Q: What does r2SCAN give for ScCu₃Ba₄O₉ [Pm3̄n]?
A: The ratio of absorption cross-section to particle volume for a small sphere suspended in water at wavelengths of 400 to 700 nm is 6.1 μm²/μm³ and the ratio of absorption cross-section to particle volume for a small sphere suspended in water at wavelengths of 700 to 1350 nm is 19 μm²/μm³.

Task: estimate the r2SCAN result for Rh₃TiLa₂P₄ [P4̄m2].
Answer: ratio of absorption cross-section to particle volume for a small sphere suspended in water at wavelengths of 400 to 700 nm 15 μm²/μm³ and ratio of absorption cross-section to particle volume for a small sphere suspended in water at wavelengths of 700 to 1350 nm 6.3 μm²/μm³

Q: What does r2SCAN+rVV10 give for 3R-Nb₂CS₂?
A: The ratio of absorption cross-section to particle volume for a small sphere suspended in water at wavelengths of 400 to 700 nm is 11 μm²/μm³ and the ratio of absorption cross-section to particle volume for a small sphere suspended in water at wavelengths of 700 to 1350 nm is 11 μm²/μm³.

Q: What does r2SCAN give for CrAlB4 [Immm]?
A: The ratio of absorption cross-section to particle volume for a small sphere suspended in water at wavelengths of 400 to 700 nm is 11 μm²/μm³ and the ratio of absorption cross-section to particle volume for a small sphere suspended in water at wavelengths of 700 to 1350 nm is 6.3 μm²/μm³.

Task: estimate the r2SCAN result for Zn₄TiHf [F4̄3m].
Answer: ratio of absorption cross-section to particle volume for a small sphere suspended in water at wavelengths of 400 to 700 nm 17 μm²/μm³ and ratio of absorption cross-section to particle volume for a small sphere suspended in water at wavelengths of 700 to 1350 nm 4.9 μm²/μm³

Q: What does r2SCAN+rVV10 give for Zr₃LiSe₆ [P3̄m1]?
A: The ratio of absorption cross-section to particle volume for a small sphere suspended in water at wavelengths of 400 to 700 nm is 15 μm²/μm³ and the ratio of absorption cross-section to particle volume for a small sphere suspended in water at wavelengths of 700 to 1350 nm is 1.3 μm²/μm³.

Task: estimate the r2SCAN result for Sn₂PtSr [Immm].
Answer: ratio of absorption cross-section to particle volume for a small sphere suspended in water at wavelengths of 400 to 700 nm 18 μm²/μm³ and ratio of absorption cross-section to particle volume for a small sphere suspended in water at wavelengths of 700 to 1350 nm 6.9 μm²/μm³

Task: estimate the r2SCAN result for CaMg5Au2 [Immm].
Answer: ratio of absorption cross-section to particle volume for a small sphere suspended in water at wavelengths of 400 to 700 nm 18 μm²/μm³ and ratio of absorption cross-section to particle volume for a small sphere suspended in water at wavelengths of 700 to 1350 nm 3.1 μm²/μm³